First-principles data

DFT (PBEsol) run on NbMo11 in Immm, orthorhombic finished: volume = 15.5 A^3/atom
PBEsol0 run on RuO4 in C2/c, monoclinic, uniaxial [100] strain of +1.5% finished: optical absorption threshold at 10 per micron = 4.382 eV, R(589 nm) = 15.77 %, n at 589 nm = 2.317, imaginary part of the refractive index at 589 nm = 0.000, n at 193 nm = 1.545, imaginary part of the refractive index at 193 nm = 0.490